Simulation summary

Formula, Theory, Remark, Result
single Cs atom on freestanding monolayer h-BN with a single B vacancy whose 3 rim atoms are exchanged for O, r2SCAN+rVV10, not checked against measurements, barrier to pass through the sheet from where it lands 7.32 eV
"1H-MoSe2 monolayer, free-standing, with one top-side Se point vacancy and one Cr atom", rev-vdW-DF2 on r2SCAN+rVV10 geometries, not checked against measurements; assumes that the spin changes freely, barrier to pass through the sheet from where it lands (from above) 2.51 eV; barrier to pass through the sheet from where it lands (from below) 0.98 eV
"one Ag atom on free-standing pristine monolayer 1H-WSe2, at 2% biaxial tension", rev-vdW-DF2 on r2SCAN+rVV10 geometries, not checked against measurements, barrier to pass through the sheet from where it lands 3.51 eV
single Au adatom on free-standing pristine monolayer h-BN under 2% biaxial tensile strain, r2SCAN+rVV10, not checked against measurements, barrier to pass through the sheet from where it lands 8.00 eV
one tin atom on a suspended hexagonal BN single layer with one nitrogen monovacancy, HSE06+rVV10 on r2SCAN+rVV10 geometries, not checked against measurements, barrier to pass through the sheet from where it lands (from above) 5.37 eV; barrier to pass through the sheet from where it lands (from below) 5.37 eV
one Rh atom on free-standing monolayer 1T-PtSe2 with one Pt vacancy, HSE06+rVV10 on r2SCAN+rVV10 geometries, "not checked against measurements; may not be converged; a trap on the path costs more to leave; from below, a trap on the path costs more to leave; leaving the opening costs more", barrier to pass through the sheet from where it lands (from below) 3.21 eV
"one Li adatom on 2% biaxially tensile-strained free-standing monolayer 1H-MoS2 with two S vacancies, one on each face, as near as they can be", r2SCAN+rVV10, not checked against measurements; the path crosses beside the opening, barrier to pass through the sheet from where it lands 4.14 eV
"Mo adatom on free-standing 1L 1H-WS2 with a V_W + 3V_S defect complex of adjacent sites, cut from the upper face", rev-vdW-DF2 on r2SCAN+rVV10 geometries, not checked against measurements; the top is a crossing of two electronic states; assumes that the spin changes freely; leaving the opening costs more, barrier to pass through the sheet from where it lands (from above) 0.13 eV; barrier to pass through the sheet from where it lands (from below) 0.97 eV; barrier to pass through the sheet from its deepest site 0.99 eV
one Fe adatom on free-standing monolayer h-BN with a tetravacancy (one N and its three neighbours removed) with O substituted at all 6 rim sites, HSE06+rVV10 on r2SCAN+rVV10 geometries, not checked against measurements, barrier to pass through the sheet from where it lands 0.59 eV
single Zr atom on freestanding 1T-HfS2 monolayer with two S vacancies at nearest sites on opposite faces, HSE06+rVV10 on r2SCAN+rVV10 geometries, not checked against measurements; a trap on the path costs more to leave, barrier to pass through the sheet from where it lands 2.15 eV
"single Li adatom on freestanding graphene with one C vacancy, lattice expanded 6% in both in-plane directions", r2SCAN+rVV10, not checked against measurements; leaving the opening costs more, barrier to pass through the sheet from where it lands 1.15 eV
"one sodium atom on an unsupported, defect-free monolayer of 1H-WS2", r2SCAN+rVV10, not checked against measurements, barrier to pass through the sheet from where it lands 8.87 eV
one Ni atom on free-standing graphene with a N-substituted C monovacancy (3 N atoms replacing the rim atoms), HSE06+rVV10 on r2SCAN+rVV10 geometries, not checked against measurements; leaving the opening costs more, barrier to pass through the sheet from where it lands 1.48 eV
Mg on free-standing graphene with a 21.8° tilt GB (5-7 defects), HSE06+rVV10 on r2SCAN+rVV10 geometries, not checked against measurements; assumes that the spin changes freely, barrier to pass through the sheet from where it lands 6.59 eV
Y adatom on suspended graphene with a double vacancy in which 4 of the edge carbons are substituted by O, HSE06+rVV10 on r2SCAN+rVV10 geometries, not checked against measurements; a trap on the path costs more to leave; leaving the opening costs more, barrier to pass through the sheet from where it lands 1.02 eV
one Ca atom on free-standing pristine monolayer 1T-HfS2, HSE06+rVV10 on r2SCAN+rVV10 geometries, not checked against measurements; may not be converged; assumes that the spin changes freely, barrier to pass through the sheet from where it lands 5.35 eV